DFT results

Task: estimate the DFT-PBE result for a (110)-oriented surface of Hf2TiN3 [No. 139] (d_slab = 4.5 Å).
Answer: surface energy 1.45 J/m²

Task: estimate the DFT-PBE result for the (111) surface of L12 Pd3Sn [Pm-3m] (9.3 Å film).
Answer: surface energy 1.13 J/m²